## monoclinic lanthanum iron iridium silicide (LaFeIrSi2) (space group C2, No. 5)
PBEsol results
formation energy: -0.9 eV/atom

## trigonal Sr2TeCl2 (space group P-3m1, No. 164)
r2SCAN+D3(BJ) results
density: 3.920 g/cm³
mean distance to the nearest neighbour: 3.041 Å
lattice constant a: 4.780 Å
lattice constant c: 8.000 Å
mean distance from the Sr site to its 7 nearest neighbours: 3.151 Å

## hexagonal intermetallic BaAu2 (space group P6/mmm, No. 191)
LDA results
elastic constant C33: 52.83 GPa
elastic constant C44: 23.73 GPa
Poisson's ratio (Hill average): 0.352
longitudinal speed of sound in a polycrystal: 2.761 km/s
transverse speed of sound in a polycrystal: 1.321 km/s
elastic Debye temperature: 148.9 K

## monoclinic Hf3WS4Se4 (space group Cm, No. 8), Cm-type order, 50% pairs of dissimilar atoms
PBEsol results
volume: 22 Å³/atom